compound; system; functional; remark; vacuum-level difference ΔE_vac between the two sides (absolute value) [eV]
unsupported (001) nanosheet comprising 6 cationic layers of antipolar Pbca-HfO2; indexed on a 10.0 × 5.2 × 5.0 Å cell, with 2 H2O taken up on each face per 52 Å² cell; PBEsol on r²SCAN+rVV10 geometries; "not checked against measurements; sensitive to the arrangement of H"; 0.38
unsupported (100) nanosheet comprising 6 cationic layers of antipolar Pbca-ZrO2; indexed on a 10.1 × 5.3 × 5.1 Å cell, with 3 H2O taken up on each face per 27 Å² cell; r²SCAN on r²SCAN+rVV10 geometries; "not checked against measurements; some molecules are loosely bound and turn easily; sensitive to the arrangement of H"; 0.01